DFT results

Compound & Symmetry & System & Theory & Result \\
\hline
orthorhombic NaHgCl$_3$ & Pnma & - & HSE06 hybrid DFT & theoretical smallest direct band-gap energy E$_g$,dir 4.11 eV \\
Hf3SiC & Cmcm & (001) surface & r2SCAN meta-GGA & surface energy 2.38 J/m^2 \\
orthorhombic Pd$_3$Te$_2$ & Cmcm & - & r2SCAN+rVV10 & magnetic moment 0.00 μB per atom \\
monoclinic Ca$_3$RhC$_4$ & C2/m & wavelength: 1240, thickness: 10 & r2SCAN meta-GGA & minimum plasma frequency over polarization directions 2.27 eV; intermediate-to-maximum principal plasma frequency ratio 0.98; reflectance R at λ = 1240 nm 38 %; −ε$_1$/ε$_2$ at 1240 nm 0.31; lightness L* 60; redness (a*) -3 \\
Hg2CdZnS4 & I-4 & temperature: 600, bands: hse06, carriers: electrons, doping: 19 & AMSET without the carriers' screening of phonons (r2SCAN's bands fitted to HSE06's, with spin-orbit coupling) & AMSET-predicted Seebeck coefficient α at 600 K for 10¹⁹ cm⁻³ electron doping -155 μV K⁻¹; AMSET-calculated power factor (PF) at 600 K, maximised over electron concentration 3.0 μW/(cm K²); maximum n-type power factor along the best axis at 600 K (AMSET) 3.0 μW/(cm K²); n-type power factor anisotropy at 600 K (AMSET, best-axis peak over worst-axis value at the same doping) 1.1; maximum figure of merit zT under electron doping at 600 K using an assumed lattice thermal conductivity 0.15 \\
trigonal NaAg$_2$Te$_2$ & P$\bar{3}$m1 & - & optB86b-vdW & mass density 6.10 g/cm3; energy relative to competing phases 53 meV/atom; Fermi-level density of states 0.66 per eV per atom \\
Ca4ZnSe5 & R3m & - & r2SCAN+rVV10 & mass density 3.21 g/cm3; energy relative to competing phases 345 meV/atom; cohesive energy 4.10 eV atom⁻¹ \\
rhombohedral Ag$_6$ScF$_{12}$ & R$\bar{3}$ & - & r2SCAN meta-GGA & incompressibility 65 GPa \\